- Ni2CoSn intermetallic (F-43m, cubic): SevenNet-0 (machine-learned potential) (remark: without LO-TO splitting) highest phonon wavenumber at q = 0 (without LO–TO splitting) 187 cm^-1
- barium vanadium oxide (BaVO3) (P21/m, monoclinic): PBEsol computed bandgap energy 0.00 eV
- sodium indium chloride (Na3InCl6) (R3, rhombohedral), at 2 GPa: MS1 computed bandgap energy 4.59 eV
- InMn2Rh3 intermetallic (P4/mmm, tetragonal): PET-OMat-S (machine-learned potential) formation energy from the elements -0.27 eV/atom
- C4H8Cl2N8Zn (P21/c): rVV10 directionally averaged hole effective mass (harmonic mean) 5.948 mₑ
- cesium copper bromide (CsCuBr3) (I4/mmm, tetragonal), uniaxial [001] strain of +1.6%: HSE06 a-axis length 7.586 Å, lattice parameter c 11.63 Å, mass per unit volume 4.327 g/cm³, avg. NN distance rNN 2.632 Å, minimum first-shell coordination distance d_min of Br 2.293 Å, longest Br–neighbour distance in the first coordination sphere 2.351 Å
- MgSiS3 (C2/c): PBEsol cell volume per atom 19.7 Å³ per atom
- Cd2Si2PAs3 (Cm, monoclinic), P1 configuration, 50% heteroatomic pairs: PET-OMat-S (machine-learned potential) polycrystalline shear wave velocity 2.386 km s⁻¹, Debye temperature from elastic constants 273.5 K
- Cu3Au-type Pt3In, uniaxial [110] strain of -1.6%: r²SCAN mass per unit volume 18.00 g/cm³, avg. NN distance rNN 2.796 Å, minimum first-shell coordination distance d_min of Pt 2.796 Å, longest Pt–neighbour distance in the first coordination sphere 2.851 Å, mean transverse strain ε_trans 0.556 %; vs experimental value: unstrained Pt3In (yixunite, Pm-3m): density 18.33 g/cm³
- hafnium niobium phosphide (HfNb6P4) (P-6m2, hexagonal): LDA density of states within about 0.4 eV of the Fermi energy 0.739 states/eV per atom
- vanadium zirconium platinum sulfide (VZrPt2S8) (P3m1, trigonal): optPBE-vdW formation energy from the elements -0.89 eV/atom
- Ba2TiTaO6 (Fm-3m), at 3 GPa: PBEsol+DMFT largest paramagnetic-state d-shell local moment at long times 0.326 μB, instantaneous d-shell moment (maximum over sites) 1.304 μB, quasiparticle mass renormalization 1.517
- AsS (C2/c, monoclinic), at 3 GPa: r²SCAN (remark: doubtful) CBM effective mass 0.50 mₑ
- europium gold zinc germanide (EuAuZn2Ge) (I4mm, tetragonal): r²SCAN softest optical mode frequency at q = 0 (negative if unstable) 65.06 cm^-1
- PtIrCu2Al2 intermetallic (Fmm2, orthorhombic): PBEsol formation energy from the elements -0.14 eV/atom
- BaPtZn3 intermetallic (Pm-3m, cubic): LAK computed bandgap energy 0.00 eV